{"formula": "Co₄Y₃", "sg": "Immm, #71", "xc": "r2SCAN", "maximum sphere-projected spin moment [μB]": 1.54}
{"formula": "Ca2VO4", "sg": "P21/c", "xc": "r²SCAN+U", "maximum sphere-projected spin moment [μB]": 0.68, "energy difference E_non-AM − EAM between the most stable non-altermagnetic and altermagnetic orders [meV per magnetic atom]": -4.3}
{"formula": "MnBa₃Ge₂O₈", "sg": "P3̄m1, #164", "xc": "r²SCAN+U", "maximum sphere-projected spin moment [μB]": 4.27}
{"formula": "Al₄Mn₃", "sg": "C2/m, #12", "xc": "r2SCAN", "maximum sphere-projected spin moment [μB]": 3.38}
{"formula": "TaCrCuS₄", "sg": "Imma, #74", "xc": "r2SCAN", "maximum sphere-projected spin moment [μB]": 2.68, "energy difference E_non-AM − EAM between the most stable non-altermagnetic and altermagnetic orders [meV per magnetic atom]": -33}
{"formula": "TiFeB3", "sg": "Cmcm", "xc": "r2SCAN", "maximum sphere-projected spin moment [μB]": 2.15}
{"formula": "CrAlMg₁₄O₁₆", "sg": "Pmmm, #47", "xc": "r²SCAN+U", "maximum sphere-projected spin moment [μB]": 3.55}
{"formula": "La2MnFeSi4", "sg": "Amm2", "xc": "r2SCAN", "maximum sphere-projected spin moment [μB]": 3.34}
{"formula": "Ru₃Co", "sg": "Pmmn, #59", "xc": "r2SCAN", "maximum sphere-projected spin moment [μB]": 1.49}
{"formula": "GaIrFeTa", "sg": "F4̄3m, #216", "xc": "r2SCAN", "maximum sphere-projected spin moment [μB]": 2.09}
{"formula": "Fe₄O₅F₃", "sg": "Pc, #7", "xc": "r²SCAN+U", "maximum sphere-projected spin moment [μB]": 3.92, "energy difference E_non-AM − EAM between the most stable non-altermagnetic and altermagnetic orders [meV per magnetic atom]": -8.6}
{"formula": "VNiPd6", "sg": "P4/mmm", "xc": "r2SCAN", "maximum sphere-projected spin moment [μB]": 1.52}
{"formula": "CuCaP₂O₇", "sg": "P1̄, #2", "xc": "r²SCAN+U", "maximum sphere-projected spin moment [μB]": 0.77}
{"formula": "MnLiP₂O₇", "sg": "C2, #5", "xc": "r²SCAN+U", "maximum sphere-projected spin moment [μB]": 3.33}
{"formula": "Pu₂LaLiN₄", "sg": "Cmcm, #63", "xc": "r2SCAN", "maximum sphere-projected spin moment [μB]": 3.62, "mean spin-splitting energy over the uppermost 1 eV of the occupied bands [eV]": 0.005, "splitting between spin-up and spin-down bands averaged over the bottom 1 eV of empty states [eV]": 0.008, "energy difference E_non-AM − EAM between the most stable non-altermagnetic and altermagnetic orders [meV per magnetic atom]": 2.7}
{"formula": "CrNiSe₂", "sg": "P2₁/c, #14", "xc": "r²SCAN+rVV10", "maximum sphere-projected spin moment [μB]": 3.03, "energy difference E_non-AM − EAM between the most stable non-altermagnetic and altermagnetic orders [meV per magnetic atom]": -69}
{"formula": "tetragonal CrSrO₃", "sg": "P4/mmm, #123", "xc": "r²SCAN+U", "maximum sphere-projected spin moment [μB]": 1.72, "measured": "ordered moment = 0.8 μB (tetragonal perovskite, for Cr, minority tetragonal phase)"}
{"formula": "FePuC₂", "sg": "P4/nmm, #129", "xc": "r2SCAN", "maximum sphere-projected spin moment [μB]": 4.02}
{"formula": "Cu2FeZr3S8", "sg": "R-3m", "xc": "r2SCAN", "maximum sphere-projected spin moment [μB]": 3.47}
{"formula": "Ga₂Fe₂S₅", "sg": "P6₃/mmc, #194", "xc": "r²SCAN+rVV10", "maximum sphere-projected spin moment [μB]": 3.32, "energy difference E_non-AM − EAM between the most stable non-altermagnetic and altermagnetic orders [meV per magnetic atom]": -50}
{"formula": "MnY₃Te", "sg": "P2₁/m, #11", "xc": "r²SCAN+rVV10", "maximum sphere-projected spin moment [μB]": 3.54}
{"formula": "Cr4O2SeS", "sg": "Pm", "xc": "r2SCAN", "maximum sphere-projected spin moment [μB]": 3.06}
{"formula": "Os₂Ra₃O₉", "sg": "R3̄m, #166", "xc": "r2SCAN", "maximum sphere-projected spin moment [μB]": 0.63}
{"formula": "RhK₂Rb₂O₄", "sg": "C2/m, #12", "xc": "r2SCAN", "maximum sphere-projected spin moment [μB]": 1.34}